Simulation summary

According to r2SCAN+rVV10, K2Pt(OH)6 (space group P-3) has an electron DOS effective mass of 5.7 m₀, a conduction-band effective DOS at room temperature of 3.4e+20 cm⁻³, an energy of the next conduction band above the lowest one of 0.00 eV, a valence-band hole effective mass of 4.6 m₀, a hole DOS mass mdh of 9.0 m₀ and a hole effective density of states (Nv) at room temperature of 6.8e+20 cm⁻³.